First-principles data

When the reaction 3 Mo(CO)6(g) + SiH4(g) → Mo3Si(s) + 18 CO(g) + 2 H2(g) is calculated with ωB97M-V with measured sublimation enthalpies and rev-vdW-DF2's formation energy of the solid (remark: this method missed its lab check), the change in enthalpy on reaction, ΔH, at 298 K is 5.07 eV.